When B_Ga in α-gallia (R-3c) (charge state +4, B relaxed off-center) is calculated with r2SCAN, the shortest B–O distance among the neighbors of B and of its initial site is 1.39 Å, the distance r(B–O) to the 2nd nearest of the O atoms adjacent to B or to its site before relaxation is 1.45 Å, the B–O distance for the 3rd nearest O atom among the neighbors of B and of its initial site is 1.46 Å, the B–O distance (4th nearest O among the neighbors of B and of its original site) is 1.66 Å, the shortest B–Ga distance among the neighbors of B and of its initial site is 2.42 Å and the B–O distance (5th nearest O among the neighbors of B and of its original site) is 2.47 Å.

When a surface Pd atom (bonded to 9 Pd, and to C of the adsorbate; 0.1 Å above the adsorbate-free surface's top heavy atom) beside the adsorbed product of the step ZnEt2 → ZnEt* + Et* on Pd(111) (clean surface) (areal coverage of 0.95 per square nanometer) is calculated with PBEsol ΔSCF on r2SCAN+rVV10 geometries (remark: its lab check passed, but had no case like this; the product may have lower forms), the EB(Pd 3d5/2) (EF = 0, calibrated to one experimental line) is 335.83 eV and the ΔBE(Pd 3d5/2) vs. the substrate peak is 0.74 eV.

When Sr on Hf's site in HfZrO4 (Pc) (net spin 0 μB at charge 0 and 1 μB at charge -1) is calculated with HSE06 (remark: a lower electronic state was found; one charge is never the lowest (negative U); from an extrapolated curve; such values missed their lab check), the lattice relaxation energy in charge state -1, starting from the relaxed structure of charge state 0 is 4.34 eV and the Huang–Rhys factor in charge state -1, starting from the geometry of charge state 0 is 170.

When an O atom (bonded to 1 Ga and 3 Zn at 1.96 to 2.06 Å) in amorphous InGaZnO_x (In/Ga/Zn molar ratio 1/3/6) (defect-free quenched configuration #6) is calculated with LAK on r2SCAN geometries (remark: such values missed their lab check; a learned potential made the glass), the NQCC C_Q for ¹⁷O is 3.14 MHz.